Q: What does HSE06 hybrid DFT give for Hf2 Mn1 Rh1 [P4/mmm]?
A: The computed VBM–CBM gap is 0.00 eV.

Task: estimate the B3LYP result for a tin atom occupying a lithium lattice site (Sn_Li) in Li2O (lithium oxide) [Fm-3m] (1 out of 16).
Answer: computed gap between the highest occupied and lowest unoccupied levels 1.323 eV, net spin magnetic moment per cell 0.992 Bohr magnetons and largest on-site spin moment 0.345 Bohr magnetons

Q: What does r2SCAN meta-GGA give for a neutral calcium self-interstitial (Ca_i) in Ca5 Co1 O6 [C2/m] (cell size N_atoms = 36)?
A: The computed largest energy gap near the Fermi level is 0.915 eV and the computed gap between the highest occupied and lowest unoccupied levels is 0.510 eV.

Q: What does r2SCAN+SOC give for a (110) slab of NpTe (neptunium monotelluride) [Fm-3m] (4.3 Å thin film) (remark: doubtful: it includes the strain energy of another functional's geometry)?
A: The surface energy σ is 0.55 J m-2.

Task: estimate the DFT (PBEsol) result for neutral arsenic on the gallium site (As_Ga) (site 1 of 4) in Al1 As1 Ga2 N2 [Pm] (cell size N_atoms = 24).
Answer: density of states within about 0.4 eV of the Fermi energy 0.103 states/eV per atom

Task: estimate the r2SCAN-L result for a silicon atom occupying a sulfur lattice site (Si_S) in SO3 (sulfur trioxide) [P2_1/c] (1 out of 8).
Answer: net spin magnetic moment per cell 2 Bohr magnetons and largest on-site spin moment 0.749 Bohr magnetons

Task: estimate the r2SCAN meta-GGA result for a (100)-oriented film of Ce1 Pd2 Si2 (ca. 8 Å thick) (remark: doubtful).
Answer: workfunction 3.98 eV

Task: estimate the DFT (PBEsol) result for Ti4MnRh3 [P4/mmm] (remark: doubtful: the cells may differ in a second way, such as a distortion that only some of them made, so their differences needn't come from the stated change).
Answer: density of states within about 0.4 eV of the Fermi energy 0.849 states/eV per atom